Relaxed structures from a DFT study of these cases:
- P on Si's site with added H near the interface of Si4O5N2 on Si(001)
- P on Si's site near the interface of Si4O5N2 on Si(001)

They can include metastable forms and reference structures, such as a clean host or a free molecule. Learned potentials proposed many of the starting structures, and made any amorphous part.

A periodic cell (H7N22O54PSi153, charge +2), relaxed in r2SCAN:
237
Lattice="11.5491 0 0 0 11.5491 0 -0.5436 -0.5228 28.8671" pbc="T T T"
O 10.909 7.289 0.168
O 3.298 11.326 0.32
O 0.389 11.351 0.3
Si 10.295 11.422 0.486
Si 2.192 3.553 0.639
Si 9.294 3.844 0.565
O 5.144 6.021 0.587
Si 4.567 7.532 0.642
Si 4.941 11.249 0.606
Si 5.191 3.276 0.81
Si 9.461 7.445 0.993
Si 2.265 7.586 0.992
Si 1.841 11.35 1.109
Si 9.557 1.788 1.814
O 5.527 8.061 1.854
Si 9.544 9.58 1.943
Si 5.463 5.227 2.022
Si 1.784 5.525 2.002
Si 5.474 1.452 2.124
Si 1.833 1.825 2.223
Si 9.369 5.516 2.224
Si 5.522 9.66 2.269
Si 1.811 9.416 2.361
Si 7.563 1.719 3.249
Si 11.357 1.856 3.411
Si 7.376 5.601 3.402
Si 11.398 5.555 3.411
Si 7.606 9.653 3.367
Si 3.637 5.557 3.486
Si 11.33 9.456 3.494
Si 3.689 1.722 3.62
Si 3.677 9.568 3.724
Si 7.474 3.648 4.718
Si 7.482 7.61 4.676
Si 7.556 -0.07 4.799
Si 3.689 7.511 4.849
Si 11.34 7.498 4.787
Si 11.362 11.438 4.778
Si 3.687 3.687 4.9
Si 11.376 3.708 4.853
Si 3.628 11.445 5.04
Si 9.397 3.681 6.132
Si 9.388 7.53 6.103
Si 9.455 -0.089 6.157
Si 1.748 3.68 6.236
Si 5.622 3.67 6.21
Si 1.724 7.533 6.154
Si 5.627 7.555 6.161
Si 5.634 11.421 6.218
Si 1.668 11.429 6.26
Si 9.388 9.493 7.448
Si 5.642 5.639 7.541
Si 9.374 5.614 7.488
Si 1.696 9.445 7.532
Si 5.605 9.463 7.546
Si 1.717 1.779 7.612
Si 5.622 1.764 7.584
Si 9.444 1.79 7.56
Si 1.732 5.651 7.565
Si 11.301 9.553 8.829
Si 3.677 1.75 8.904
Si 7.53 1.757 8.935
Si 3.689 5.622 8.913
Si 7.522 5.612 8.939
Si 11.314 5.564 8.862
Si 3.638 9.499 8.885
Si 7.523 9.503 8.901
Si 11.356 1.775 8.95
Si 11.031 7.585 10.016
Si 7.514 7.577 10.241
Si -0.191 -0.156 10.32
Si 3.666 -0.161 10.305
Si 7.52 -0.155 10.318
Si -0.194 3.682 10.302
Si 3.691 3.668 10.278
Si 7.517 3.673 10.273
P 3.731 7.592 10.255
H 0.881 7.752 10.834
Si 1.766 3.634 11.622
Si 9.424 3.635 11.623
Si 5.605 3.67 11.637
Si 5.612 7.643 11.635
Si 1.762 -0.162 11.681
Si 5.574 -0.154 11.672
Si 9.445 -0.144 11.687
Si 9.395 7.607 11.672
Si 2.062 7.553 11.871
Si 9.482 5.599 12.848
Si 5.532 5.672 12.86
Si 5.566 1.757 13.037
Si 1.785 5.514 13.007
Si 1.743 1.752 13.076
Si 9.441 1.763 13.071
Si 1.863 9.533 13.149
Si 5.619 9.538 13.124
Si 9.458 9.515 13.084
Si 7.521 5.794 14.055
Si -0.216 5.454 14.264
Si 7.482 1.729 14.399
Si 3.72 5.672 14.355
Si -0.142 9.407 14.409
Si -0.185 1.707 14.453
Si 3.676 1.815 14.452
Si 7.569 9.628 14.532
Si 3.757 9.481 14.592
Si 7.325 3.869 15.293
Si -0.119 7.366 15.551
Si 7.532 7.556 15.609
Si -0.169 -0.24 15.818
Si -0.258 3.614 15.846
Si 3.617 3.8 15.78
Si 3.748 -0.075 15.857
Si 3.739 7.479 15.911
Si 7.628 -0.006 16.075
Si 9.068 3.866 16.758
Si 5.632 4.448 16.823
Si 9.487 7.087 16.798
H 1.721 1.67 17.035
Si 5.788 6.801 16.975
Si 1.683 6.884 16.962
Si 1.751 0.171 17.055
Si 1.703 4.374 17.093
Si 5.593 -0.035 17.344
N 9.296 5.43 17.419
Si 9.692 -0.045 17.494
O 8.305 2.755 17.768
O 1.364 7.859 18.242
O 5.37 10.108 18.216
N 5.66 1.351 18.444
O 6.061 3.957 18.358
N 9.777 7.634 18.424
O 10.261 1.119 18.526
O 6.294 6.974 18.52
O 9.471 10.226 18.462
Si 6.916 2.597 18.626
O 1.985 3.698 18.559
Si 9.709 6.004 18.965
Si 1.853 -0.056 19.397
Si 9.387 8.934 19.44
O 11.146 5.444 19.459
N 3.572 -0.104 19.618
O 3.419 8.665 19.557
Si 4.434 9.935 19.566
Si 1.811 8.376 19.71
Si 4.548 1.322 19.814
Si 7.142 7.055 19.911
Si 10.873 1.323 20.045
N 1.053 1.483 19.964
N 7.8 8.659 20.025
O 7.428 2.311 20.118
Si 1.93 3.035 20.051
N 8.489 5.915 20.13
N 1.193 9.991 20.077
N 3.493 2.524 20.583
O 1.363 7.098 20.686
O 7.563 -0.307 20.807
Si 0.449 5.699 20.831
O 10.377 9.022 20.77
O 5.416 9.699 20.823
O 10.598 -0.012 20.902
O 10.152 2.506 20.889
H 6.137 6.822 20.945
O 1.329 4.292 20.98
Si 7.021 9.741 21.086
Si -0.105 10.195 21.2
Si 7.063 1.178 21.251
N 5.381 1.163 21.357
Si 9.016 5.64 21.745
N 10.75 5.868 22.034
H 2.918 0.52 22.095
Si 3.893 1.615 22.094
O 8.625 4.15 22.229
Si 9.266 2.672 22.268
O 8.018 1.642 22.466
O 8.097 6.697 22.555
O 7.324 9.272 22.616
O 0.531 10.385 22.684
Si 7.231 7.815 23.328
O 5.643 7.43 23.367
O 10.203 2.45 23.554
O 3.954 2.054 23.66
Si 10.962 6.162 23.726
H 1.223 4.691 23.761
O 10.803 7.746 24.078
Si 1.009 10.897 24.178
H 7.074 4.374 24.339
N 0.861 5.459 24.312
O 3.226 8.095 24.336
O 2.521 -0.067 24.37
O 9.643 5.532 24.456
O 0.064 0.563 24.65
Si 4.705 7.513 24.684
Si 3.582 1.039 24.922
Si 10.49 1.676 24.942
N 7.838 7.746 24.927
N 0.878 9.488 25.134
N 7.108 4.949 25.169
Si 8.383 6.081 25.32
Si 10.906 8.759 25.349
O 4.918 0.274 25.423
O 4.596 6.029 25.371
O 9.79 9.921 25.433
Si 2.197 8.504 25.544
O 9.203 0.932 25.587
N 5.38 8.619 25.821
O 10.986 2.8 25.979
Si 1.348 5.552 25.966
Si 7.061 8.832 26.037
N 7.273 10.554 26.022
O 3.026 1.947 26.141
Si 5.729 5.146 26.161
O 1.807 7.08 26.218
Si 8.899 11.027 26.23
O 2.474 4.471 26.398
Si 5.937 -0.078 26.649
O 10.875 7.921 26.729
O 2.958 9.377 26.661
N 5.095 3.672 26.792
N 8.868 6.15 26.948
Si 3.4 3.287 27.006
N 0.006 5.261 27.018
Si 4.456 9.103 27.166
O 6.498 1.298 27.304
Si -0.4 3.623 27.348
O 6.286 6.032 27.418
Si 10.456 6.514 27.426
O 7.453 8.383 27.558
O 9.22 11.034 27.829
Si 6.08 2.753 27.915
Si 7.619 6.794 27.94
N 5.1 10.542 27.879
O 0.713 2.823 28.197
O 4.386 7.9 28.23
O 9.893 3.603 28.338
O 7.425 3.449 28.485
H 1.195 7.319 28.511
N 3.186 2.985 28.727

A periodic cell (H7N22O54PSi153, charge +2), relaxed in HSE06:
237
Lattice="11.5491 0 0 0 11.5491 0 -0.5436 -0.5228 28.8671" pbc="T T T"
O 10.914 7.271 0.163
O 0.388 11.342 0.325
O 3.301 11.31 0.342
Si 10.297 11.409 0.508
Si 9.298 3.823 0.568
O 5.154 6.021 0.609
Si 4.941 11.238 0.617
Si 2.197 3.553 0.651
Si 4.575 7.528 0.669
Si 5.182 3.278 0.817
Si 9.47 7.432 0.988
Si 2.273 7.571 1.02
Si 1.843 11.339 1.124
Si 9.564 1.776 1.827
O 5.535 8.057 1.877
Si 5.467 5.223 2.039
Si 1.795 5.512 2.028
Si 9.554 9.563 1.955
Si 5.479 1.447 2.128
Si 1.843 1.817 2.23
Si 9.378 5.503 2.222
Si 5.529 9.655 2.286
Si 1.815 9.407 2.377
Si 7.574 1.705 3.262
Si 11.363 1.841 3.414
Si 11.402 5.542 3.421
Si 7.39 5.587 3.412
Si 7.617 9.639 3.378
Si 3.646 5.549 3.505
Si 11.336 9.44 3.507
Si 3.699 1.712 3.626
Si 3.683 9.56 3.735
Si 7.492 3.636 4.73
Si 7.501 7.597 4.686
Si 7.577 -0.086 4.813
Si 11.349 7.484 4.798
Si 11.368 11.426 4.78
Si 3.697 3.674 4.906
Si 11.381 3.688 4.852
Si 3.694 7.504 4.86
Si 3.635 11.438 5.047
Si 9.415 3.674 6.144
Si 9.403 7.519 6.12
Si 1.749 3.66 6.229
Si 5.633 3.653 6.211
Si 1.731 7.521 6.165
Si 5.64 7.542 6.159
Si 5.647 11.412 6.215
Si 9.477 11.432 6.178
Si 1.671 11.416 6.257
Si 5.653 5.625 7.534
Si 9.43 5.606 7.504
Si 1.694 9.443 7.533
Si 5.623 9.453 7.537
Si 9.447 9.468 7.487
Si 5.627 1.749 7.588
Si 1.715 1.763 7.609
Si 9.456 1.776 7.558
Si 1.712 5.62 7.553
Si 3.677 1.729 8.9
Si 7.54 1.741 8.929
Si 3.675 5.584 8.869
Si 7.549 5.579 8.907
Si 11.34 5.615 8.919
Si 3.65 9.484 8.859
Si 7.541 9.499 8.884
Si 11.346 9.49 8.896
Si 11.359 1.772 8.952
Si -0.183 7.585 10.242
P 3.603 7.553 10.185
Si 7.596 7.556 10.187
Si -0.179 -0.162 10.306
Si 3.645 -0.186 10.302
Si 7.546 -0.168 10.317
Si 3.674 3.649 10.27
Si -0.181 3.687 10.287
Si 7.534 3.657 10.266
Si 5.564 7.311 11.342
Si 5.576 -0.122 11.636
Si 1.759 3.644 11.631
Si 5.606 3.621 11.605
Si 9.439 3.638 11.615
Si 1.738 7.552 11.649
Si 9.466 7.605 11.647
Si 1.749 -0.16 11.69
Si 9.463 -0.145 11.688
H 5.564 8.467 12.453
Si 9.481 5.607 12.835
Si 5.509 5.582 12.863
Si 5.566 1.755 13.046
Si 1.761 5.572 12.951
Si 1.741 1.76 13.07
Si 9.447 1.769 13.061
Si 1.818 9.475 13.068
Si 9.453 9.51 13.075
Si 5.607 9.842 13.357
Si 7.51 5.814 14.014
Si -0.215 5.454 14.245
Si 3.672 5.683 14.32
Si -0.186 1.715 14.448
Si 7.492 1.747 14.394
Si 3.663 1.826 14.446
Si -0.146 9.413 14.398
Si 3.652 9.489 14.61
Si 7.623 9.675 14.6
Si 7.316 3.897 15.274
Si -0.127 7.367 15.535
Si 7.517 7.556 15.591
Si -0.183 -0.232 15.807
Si -0.268 3.627 15.832
Si 3.603 3.821 15.757
Si 3.71 -0.052 15.864
Si 3.738 7.468 15.895
Si 7.635 0.045 16.105
Si 9.058 3.881 16.744
Si 5.619 4.461 16.801
Si 9.48 7.086 16.781
Si 1.677 6.882 16.944
H 1.675 1.713 17.008
Si 5.786 6.809 16.968
Si 1.717 0.215 17.055
Si 1.692 4.379 17.08
Si 5.572 -0.015 17.341
N 9.291 5.439 17.415
Si 9.693 -0.022 17.499
O 8.281 2.764 17.737
O 1.387 7.861 18.226
O 5.357 10.131 18.208
O 6.043 3.964 18.332
N 5.636 1.372 18.428
N 9.751 7.649 18.402
O 9.464 10.241 18.447
O 10.258 1.133 18.536
O 1.977 3.707 18.547
O 6.302 6.99 18.505
Si 6.898 2.609 18.605
Si 9.698 6.026 18.958
Si 1.846 -0.035 19.392
Si 9.38 8.951 19.425
O 11.135 5.477 19.456
N 3.563 -0.084 19.605
O 3.421 8.685 19.553
Si 4.428 9.958 19.561
Si 1.816 8.388 19.694
Si 4.535 1.343 19.804
Si 7.143 7.077 19.902
N 1.049 1.5 19.961
Si 1.922 3.053 20.042
N 7.797 8.682 20.02
Si 10.874 1.329 20.053
O 7.418 2.313 20.091
N 8.487 5.94 20.129
N 1.196 10.002 20.057
N 3.481 2.539 20.578
O 1.362 7.117 20.671
O 10.384 9.032 20.741
O 7.555 -0.293 20.823
Si 0.443 5.724 20.822
O 5.412 9.723 20.812
O 10.612 -0.01 20.9
O 10.149 2.497 20.908
H 6.129 6.847 20.932
O 1.321 4.315 20.961
Si 7.013 9.755 21.087
Si 7.051 1.197 21.237
Si -0.096 10.195 21.187
N 5.371 1.185 21.337
Si 9.016 5.66 21.742
N 10.75 5.893 22.029
H 2.915 0.525 22.083
Si 3.885 1.623 22.085
O 8.638 4.165 22.215
Si 9.255 2.68 22.277
O 7.989 1.674 22.454
O 8.083 6.706 22.548
O 7.306 9.271 22.611
O 0.542 10.368 22.67
Si 7.216 7.817 23.326
O 5.631 7.432 23.37
O 10.166 2.443 23.575
O 3.958 2.046 23.653
H 1.226 4.707 23.744
Si 10.957 6.17 23.726
O 10.8 7.747 24.092
Si 1.007 10.888 24.166
H 7.074 4.369 24.346
N 0.848 5.454 24.31
O 3.226 8.084 24.346
O 2.509 -0.056 24.36
O 9.631 5.542 24.438
O 0.044 0.544 24.62
Si 4.705 7.507 24.695
Si 3.582 1.036 24.917
Si 10.482 1.658 24.949
N 7.822 7.746 24.924
N 0.882 9.483 25.13
N 7.109 4.949 25.171
Si 8.378 6.087 25.312
O 4.906 0.257 25.424
O 4.607 6.024 25.377
Si 10.911 8.754 25.363
Si 2.194 8.49 25.549
O 9.787 9.904 25.467
O 9.208 0.911 25.611
N 5.373 8.611 25.834
O 11.003 2.767 25.988
Si 1.342 5.538 25.962
Si 7.053 8.827 26.043
N 7.268 10.548 26.038
O 3.04 1.95 26.135
Si 5.737 5.142 26.168
O 1.801 7.065 26.213
Si 8.896 11.012 26.257
O 2.471 4.462 26.393
Si 5.922 -0.089 26.654
O 10.895 7.909 26.736
O 2.952 9.352 26.673
N 5.097 3.674 26.801
N 8.874 6.158 26.935
Si 3.403 3.287 27.007
N -0.001 5.242 27.009
Si 4.449 9.09 27.182
O 6.469 1.29 27.306
Si -0.404 3.606 27.35
O 6.299 6.022 27.424
Si 10.461 6.503 27.422
O 7.452 8.374 27.558
Si 6.07 2.744 27.925
Si 7.63 6.79 27.935
N 5.09 10.532 27.886
O 9.215 11.018 27.854
O 0.703 2.83 28.224
O 9.875 3.58 28.319
O 4.384 7.901 28.259
O 7.417 3.416 28.511
H 1.208 7.282 28.533
N 3.183 2.988 28.727

A periodic cell (H7N22O54PSi153, charge +1, net moment 1 μB), relaxed in HSE06:
237
Lattice="11.5491 0 0 0 11.5491 0 -0.5436 -0.5228 28.8671" pbc="T T T"
O 10.911 7.266 0.161
O 0.386 11.329 0.32
O 3.299 11.294 0.336
Si 10.294 11.398 0.509
Si 9.297 3.814 0.569
O 5.154 6.012 0.608
Si 4.939 11.229 0.621
Si 2.197 3.546 0.653
Si 4.573 7.519 0.669
Si 5.182 3.272 0.82
Si 9.468 7.424 0.992
Si 2.272 7.56 1.026
Si 1.842 11.327 1.121
Si 9.559 1.763 1.823
O 5.542 8.051 1.866
Si 5.466 5.216 2.042
Si 1.795 5.501 2.033
Si 9.551 9.554 1.959
Si 5.476 1.439 2.126
Si 1.843 1.804 2.224
Si 9.377 5.493 2.224
Si 5.528 9.646 2.289
Si 1.813 9.398 2.379
Si 7.571 1.692 3.263
Si 11.361 1.822 3.404
Si 11.401 5.528 3.424
Si 7.389 5.576 3.416
Si 7.615 9.628 3.385
Si 3.645 5.537 3.51
Si 11.334 9.428 3.51
Si 3.695 1.699 3.625
Si 3.682 9.547 3.738
Si 7.489 3.621 4.732
Si 7.499 7.585 4.693
Si 11.379 3.661 4.842
Si 11.348 7.471 4.801
Si 11.366 11.415 4.782
Si 7.575 11.453 4.819
Si 3.695 3.658 4.909
Si 3.693 7.492 4.866
Si 3.635 11.426 5.05
Si 9.42 3.652 6.137
Si 9.403 7.504 6.125
Si 1.74 3.635 6.221
Si 5.632 3.64 6.214
Si 1.727 7.505 6.169
Si 5.638 7.528 6.166
Si 5.645 11.398 6.224
Si 9.476 11.419 6.183
Si 1.67 11.402 6.259
Si 1.704 5.591 7.54
Si 5.651 5.609 7.538
Si 9.431 5.58 7.494
Si 1.695 9.431 7.535
Si 5.621 9.44 7.547
Si 9.443 9.455 7.491
Si 1.719 1.747 7.616
Si 5.628 1.737 7.596
Si 9.453 1.763 7.565
Si 3.68 1.71 8.915
Si 7.539 1.727 8.943
Si 3.658 5.566 8.856
Si 7.56 5.565 8.896
Si 11.337 5.606 8.914
Si 3.646 9.462 8.869
Si 7.542 9.482 8.895
Si 11.344 9.48 8.899
Si 11.359 1.762 8.957
P 3.588 7.508 10.147
Si 7.574 7.525 10.173
Si -0.193 7.577 10.247
Si -0.176 -0.171 10.314
Si 7.534 -0.185 10.331
Si 3.68 3.642 10.272
Si -0.182 3.682 10.289
Si 7.525 3.654 10.269
Si 3.667 11.341 10.32
Si 5.534 7.314 11.291
Si 1.76 3.644 11.63
Si 5.603 3.634 11.623
Si 9.434 3.641 11.615
Si 1.745 7.553 11.633
Si 9.443 7.608 11.639
Si 1.758 -0.168 11.693
Si 9.462 -0.151 11.692
Si 5.583 -0.135 11.682
H 5.609 8.517 12.426
Si 5.502 5.614 12.823
Si 9.472 5.615 12.834
Si 1.764 5.578 12.945
Si 5.569 1.759 13.038
Si 1.746 1.759 13.069
Si 9.445 1.77 13.06
Si 1.844 9.47 13.074
Si 9.452 9.508 13.088
Si 5.645 9.847 13.408
Si 7.494 5.834 14.002
Si -0.215 5.463 14.236
Si 3.683 5.7 14.307
Si -0.185 1.719 14.444
Si 3.671 1.834 14.444
Si 7.49 1.757 14.394
Si -0.13 9.419 14.39
Si 3.676 9.52 14.621
Si 7.634 9.713 14.627
Si 7.319 3.914 15.264
Si -0.12 7.374 15.532
Si 7.526 7.578 15.583
Si 3.607 3.837 15.744
Si -0.186 -0.228 15.807
Si -0.264 3.636 15.824
Si 3.695 -0.036 15.873
Si 3.741 7.487 15.884
Si 7.651 0.064 16.118
Si 9.06 3.896 16.736
Si 5.623 4.475 16.793
Si 9.482 7.098 16.772
Si 1.688 6.889 16.937
H 1.628 1.744 17.033
Si 5.791 6.822 16.954
Si 1.707 0.248 17.057
Si 1.699 4.388 17.072
Si 5.573 0 17.332
N 9.298 5.451 17.413
Si 9.689 0.002 17.503
O 8.287 2.788 17.745
O 1.391 7.863 18.227
O 5.362 10.149 18.215
O 6.042 3.979 18.331
N 5.638 1.386 18.432
N 9.754 7.662 18.4
O 10.264 1.149 18.548
O 1.98 3.724 18.549
O 6.301 7.002 18.5
O 9.473 10.262 18.459
Si 6.899 2.625 18.602
Si 9.702 6.039 18.95
Si 1.845 -0.02 19.385
Si 9.383 8.964 19.42
O 11.136 5.489 19.458
N 3.562 -0.071 19.612
O 3.422 8.699 19.558
Si 4.429 9.973 19.56
Si 1.818 8.4 19.689
Si 4.537 1.356 19.801
Si 7.145 7.089 19.89
N 1.053 1.516 19.975
Si 1.925 3.068 20.04
N 7.8 8.693 20.019
Si 10.88 1.343 20.059
O 7.417 2.326 20.092
N 8.49 5.952 20.125
N 1.196 10.014 20.054
N 3.484 2.553 20.581
O 1.362 7.132 20.677
O 10.382 9.044 20.744
O 7.557 -0.284 20.83
Si 0.447 5.737 20.819
O 5.412 9.734 20.815
O 10.619 0.005 20.913
O 10.152 2.509 20.917
H 6.138 6.859 20.928
O 1.326 4.33 20.965
Si 7.013 9.763 21.084
Si 7.049 1.208 21.233
Si -0.094 10.204 21.182
N 5.37 1.193 21.339
Si 9.017 5.668 21.734
N 10.751 5.899 22.029
H 2.912 0.536 22.084
Si 3.884 1.631 22.081
O 8.638 4.176 22.217
Si 9.252 2.689 22.277
O 7.984 1.686 22.456
O 8.087 6.708 22.552
O 7.303 9.275 22.611
O 0.543 10.366 22.671
Si 7.216 7.82 23.321
O 5.631 7.431 23.369
O 10.157 2.447 23.581
O 3.958 2.048 23.653
H 1.241 4.726 23.729
Si 10.955 6.17 23.723
O 10.799 7.747 24.093
Si 1.005 10.887 24.163
H 7.072 4.375 24.338
N 0.847 5.453 24.309
O 3.225 8.079 24.345
O 2.505 -0.054 24.361
O 9.633 5.543 24.442
O 0.039 0.543 24.618
Si 4.704 7.504 24.693
Si 3.581 1.037 24.914
Si 10.478 1.656 24.949
N 7.82 7.746 24.922
N 0.881 9.483 25.131
N 7.109 4.947 25.169
Si 8.377 6.088 25.31
O 4.902 0.253 25.424
O 4.607 6.019 25.374
Si 10.91 8.753 25.363
Si 2.193 8.488 25.547
O 9.785 9.902 25.464
O 9.205 0.908 25.613
N 5.37 8.606 25.834
O 11 2.762 25.991
Si 1.34 5.536 25.96
Si 7.05 8.823 26.043
N 7.264 10.544 26.037
O 3.039 1.949 26.133
Si 5.737 5.138 26.167
O 1.799 7.063 26.211
Si 8.893 11.007 26.258
O 2.471 4.461 26.392
Si 5.917 -0.095 26.655
O 10.894 7.907 26.736
O 2.952 9.351 26.669
N 5.097 3.67 26.8
N 8.872 6.157 26.933
Si 3.402 3.285 27.009
N -0.003 5.24 27.005
Si 4.447 9.084 27.183
O 6.464 1.285 27.305
Si -0.405 3.603 27.352
O 6.299 6.018 27.422
Si 10.46 6.501 27.422
O 7.448 8.37 27.557
Si 6.068 2.74 27.927
Si 7.629 6.786 27.937
N 5.089 10.524 27.886
O 9.213 11.008 27.853
O 0.707 2.829 28.22
O 9.877 3.578 28.321
O 4.375 7.888 28.251
O 7.421 3.409 28.502
H 1.21 7.267 28.537
N 3.183 2.983 28.726

A periodic cell (H7N22O54PSi153, charge +1, net moment 1 μB), relaxed in HSE06:
237
Lattice="11.5491 0 0 0 11.5491 0 -0.5436 -0.5228 28.8671" pbc="T T T"
O 10.93 7.276 0.155
O 0.413 11.348 0.315
O 3.319 11.319 0.343
Si 10.323 11.414 0.509
Si 9.317 3.829 0.56
O 5.165 6.03 0.609
Si 4.96 11.249 0.622
Si 2.207 3.564 0.657
Si 4.589 7.539 0.673
Si 5.189 3.287 0.82
Si 9.491 7.442 0.99
Si 2.289 7.582 1.03
Si 1.862 11.349 1.127
Si 9.6 1.786 1.818
O 5.561 8.07 1.868
Si 5.484 5.232 2.04
Si 1.815 5.522 2.036
Si 9.58 9.572 1.958
Si 5.501 1.459 2.13
Si 1.861 1.827 2.233
Si 9.404 5.509 2.216
Si 5.553 9.665 2.288
Si 1.835 9.42 2.384
Si 7.614 1.718 3.238
Si 11.387 1.856 3.425
Si 7.415 5.594 3.406
Si 11.422 5.553 3.427
Si 7.643 9.651 3.377
Si 3.668 5.559 3.511
Si 11.358 9.452 3.518
Si 3.717 1.722 3.63
Si 3.707 9.571 3.739
Si 7.533 3.635 4.713
Si 7.532 7.606 4.681
Si 7.621 -0.059 4.795
Si 11.371 7.493 4.806
Si 11.394 11.44 4.791
Si 3.722 3.684 4.914
Si 11.408 3.705 4.867
Si 3.722 7.515 4.865
Si 3.663 11.449 5.053
Si 9.427 7.529 6.131
Si 5.697 -0.101 6.186
Si 9.502 -0.106 6.188
Si 5.682 3.647 6.185
Si 1.777 3.684 6.248
Si 9.438 3.692 6.156
Si 1.756 7.532 6.17
Si 5.675 7.556 6.153
Si 1.698 11.427 6.269
Si 5.726 5.61 7.491
Si 9.45 5.622 7.528
Si 1.727 9.448 7.543
Si 5.696 9.499 7.492
Si 9.477 9.477 7.5
Si 1.731 1.78 7.619
Si 5.644 1.764 7.59
Si 9.468 1.79 7.567
Si 1.759 5.649 7.581
Si 3.779 5.592 8.826
Si 3.734 9.54 8.789
Si 3.688 1.752 8.914
Si 7.55 1.755 8.939
Si 7.568 5.615 8.938
Si 11.368 5.626 8.935
Si 7.573 9.499 8.902
Si 11.375 9.49 8.916
Si 11.369 1.778 8.96
P 4.051 7.598 9.948
Si 7.566 7.576 10.248
Si -0.179 -0.157 10.318
Si 3.666 -0.178 10.301
Si 7.534 -0.159 10.318
Si -0.18 3.692 10.297
Si 3.692 3.687 10.275
Si 7.53 3.675 10.27
Si 11.308 7.586 10.269
H 2.751 7.561 10.925
Si 9.432 3.643 11.621
Si 1.758 3.665 11.636
Si 5.607 3.669 11.625
Si 5.65 7.641 11.582
Si 1.751 -0.177 11.692
Si 5.575 -0.156 11.659
Si 9.453 -0.151 11.691
Si 9.435 7.609 11.65
Si 1.415 7.553 11.909
Si 9.449 5.61 12.848
Si 5.48 5.68 12.823
Si 5.554 1.755 13.024
Si 1.683 5.535 13.04
Si 1.739 1.758 13.059
Si 9.431 1.765 13.062
Si 5.573 9.523 13.094
Si 9.418 9.503 13.086
Si 1.738 9.509 13.156
Si 7.467 5.794 14.022
Si 11.265 5.414 14.303
Si 3.66 5.678 14.315
Si -0.199 1.716 14.444
Si 7.467 1.73 14.387
Si 3.661 1.81 14.438
Si -0.216 9.443 14.455
Si 3.686 9.449 14.539
Si 7.518 9.623 14.514
Si 7.296 3.876 15.274
Si -0.155 7.363 15.544
Si 7.501 7.544 15.586
Si 3.59 3.807 15.745
Si -0.222 -0.207 15.837
Si 3.712 -0.102 15.817
Si 11.246 3.598 15.867
Si 3.717 7.464 15.882
Si 7.588 -0.01 16.061
Si 9.03 3.864 16.752
Si 5.597 4.448 16.799
Si 9.455 7.076 16.784
Si 1.663 6.873 16.931
Si 1.726 0.188 17.028
H 1.723 1.688 17.006
Si 5.766 6.796 16.959
Si 1.678 4.367 17.068
Si 5.547 -0.038 17.321
N 9.262 5.426 17.422
Si 9.648 -0.025 17.499
O 8.251 2.747 17.744
O 1.372 7.84 18.227
O 5.334 10.116 18.21
O 6.011 3.947 18.336
N 5.614 1.348 18.425
N 9.733 7.636 18.411
O 1.968 3.705 18.544
O 6.281 6.976 18.506
O 9.445 10.231 18.451
O 10.2 1.123 18.558
Si 6.867 2.592 18.601
Si 9.677 6.012 18.957
Si 1.826 -0.049 19.366
Si 9.364 8.941 19.424
O 11.113 5.458 19.458
N 3.539 -0.1 19.612
O 3.402 8.67 19.566
Si 4.408 9.945 19.56
Si 1.797 8.374 19.687
Si 4.514 1.324 19.797
N 1.024 1.489 19.944
Si 7.124 7.067 19.896
Si 1.903 3.04 20.029
N 7.78 8.671 20.022
N 1.173 9.991 20.044
Si 10.849 1.32 20.053
O 7.386 2.308 20.094
N 8.468 5.929 20.135
N 3.46 2.524 20.572
O 1.343 7.104 20.673
O 10.363 9.028 20.748
O 7.538 -0.3 20.824
Si 0.428 5.709 20.815
O 5.395 9.713 20.814
O 10.603 -0.013 20.918
O 10.133 2.49 20.917
H 6.119 6.839 20.936
O 1.305 4.3 20.959
Si 6.996 9.747 21.082
Si 7.028 1.19 21.235
Si -0.107 10.187 21.181
N 5.348 1.168 21.337
Si 9.004 5.652 21.742
N 10.739 5.883 22.029
H 2.886 0.523 22.089
Si 3.863 1.614 22.077
O 8.623 4.161 22.227
Si 9.235 2.673 22.279
O 7.967 1.669 22.455
O 8.082 6.699 22.561
O 7.296 9.269 22.61
O 0.547 10.356 22.664
Si 7.215 7.817 23.325
O 5.631 7.428 23.375
O 3.948 2.044 23.645
O 10.146 2.439 23.58
H 1.255 4.741 23.722
Si 10.955 6.171 23.719
O 10.797 7.751 24.08
Si 1.011 10.884 24.155
H 7.079 4.378 24.347
N 0.853 5.463 24.303
O 3.231 8.088 24.349
O 2.511 -0.059 24.366
O 9.638 5.545 24.449
O 0.045 0.542 24.602
Si 4.709 7.512 24.7
Si 3.585 1.038 24.914
Si 10.489 1.657 24.946
N 7.824 7.753 24.925
N 0.885 9.483 25.125
N 7.113 4.956 25.174
Si 8.382 6.095 25.314
O 4.913 0.262 25.419
O 4.611 6.032 25.389
Si 10.914 8.755 25.353
O 9.791 9.906 25.462
O 9.222 0.914 25.625
Si 2.198 8.494 25.55
N 5.377 8.621 25.834
O 11.032 2.762 25.979
Si 1.349 5.542 25.955
Si 7.057 8.834 26.044
N 7.276 10.554 26.039
O 3.05 1.953 26.135
Si 5.744 5.15 26.175
O 1.811 7.067 26.214
Si 8.905 11.012 26.262
O 2.477 4.464 26.384
Si 5.929 -0.082 26.652
O 10.904 7.908 26.724
O 2.955 9.36 26.673
N 5.105 3.68 26.802
N 8.88 6.167 26.936
Si 3.411 3.292 27.007
N 0.006 5.245 26.997
Si 4.453 9.1 27.184
O 6.476 1.299 27.302
Si -0.392 3.607 27.34
O 6.31 6.028 27.429
Si 10.47 6.505 27.416
O 7.456 8.381 27.558
Si 6.077 2.75 27.929
Si 7.641 6.799 27.941
N 5.098 10.541 27.884
O 9.23 11.009 27.856
O 0.707 2.842 28.231
O 9.872 3.582 28.285
O 4.389 7.907 28.255
O 7.424 3.418 28.518
H 1.226 7.288 28.54
N 3.191 2.997 28.725
